DFT results

DFT-r2SCAN run on triclinic Lu4 O12 Zr3 (P-1), 600 K finished: median free path (heat carriers) = 23 nm, median speed (heat carriers) = 2.9 km/s, median lifetime (heat carriers) = 6.4 ps
r2SCAN+rVV10 run on Ge2TeSe (Pmc21), at 300 K finished: median free path (heat carriers) = 6.3 nm, median speed (heat carriers) = 1.6 km/s, median lifetime (heat carriers) = 3.6 ps
DFT-r2SCAN run on monoclinic Ca5 N6 Si2 (C2/c), 300 K finished: median free path (heat carriers) = 3.4 nm, median speed (heat carriers) = 2.4 km/s, median lifetime (heat carriers) = 1.6 ps
DFT-r2SCAN run on trigonal Ag2 O4 Sc1 Y1 (P-3m1), 300 K finished: median free path (heat carriers) = 30 nm, median speed (heat carriers) = 3.2 km/s, median lifetime (heat carriers) = 12 ps
DFT-r2SCAN run on orthorhombic Ba1 S4 Sc2 (Cmcm), 300 K finished: median free path (heat carriers) = 18 nm, median speed (heat carriers) = 2.6 km/s, median lifetime (heat carriers) = 7.1 ps
DFT-r2SCAN run on YAuSnS3 (Pnma), at 300 K finished: median free path (heat carriers) = 22 nm, median speed (heat carriers) = 1.6 km/s, median lifetime (heat carriers) = 13 ps
DFT-r2SCAN run on rhombohedral As2 Ca1 Ga2 (R-3m), 600 K finished: median free path (heat carriers) = 14 nm, median speed (heat carriers) = 2.3 km/s, median lifetime (heat carriers) = 5.7 ps
r2SCAN+rVV10 run on tetragonal H1 Sb1 Sr2 (P4/nmm), 600 K finished: median free path (heat carriers) = 7.5 nm, median speed (heat carriers) = 1.9 km/s, median lifetime (heat carriers) = 4.3 ps
r2SCAN+U run on rhombohedral O6 Sc2 Ti1 V1 (R3), 600 K finished: median free path (heat carriers) = 23 nm, median speed (heat carriers) = 4.3 km/s, median lifetime (heat carriers) = 4.7 ps
DFT-r2SCAN run on Sr2AgBiO6 (P21/c), at 600 K finished: median free path (heat carriers) = 16 nm, median speed (heat carriers) = 2.3 km/s, median lifetime (heat carriers) = 5.9 ps
DFT-r2SCAN run on orthorhombic sodium aluminate (Pna21), 600 K finished: median free path (heat carriers) = 24 nm, median speed (heat carriers) = 4.0 km/s, median lifetime (heat carriers) = 4.6 ps
DFT-r2SCAN run on cubic mercury indium sulfide (Fd-3m), 300 K finished: median free path (heat carriers) = 11 nm, median speed (heat carriers) = 1.9 km/s, median lifetime (heat carriers) = 6.6 ps
DFT-r2SCAN run on trigonal CAS2 (P-3c1), 300 K finished: median free path (heat carriers) = 26 nm, median speed (heat carriers) = 3.5 km/s, median lifetime (heat carriers) = 8.0 ps
DFT-r2SCAN run on hexagonal Cu1 Ge1 Nd3 S7 (P63), 300 K finished: median free path (heat carriers) = 48 nm, median speed (heat carriers) = 2.5 km/s, median lifetime (heat carriers) = 18 ps
DFT-r2SCAN run on rhombohedral Al1 B6 O18 Sc1 Sr6 (R-3), 300 K finished: median free path (heat carriers) = 25 nm, median speed (heat carriers) = 3.3 km/s, median lifetime (heat carriers) = 7.4 ps
r2SCAN+rVV10 run on PdS2O6F2 (P-3), at 300 K finished: median free path (heat carriers) = 16 nm, median speed (heat carriers) = 2.2 km/s, median lifetime (heat carriers) = 5.9 ps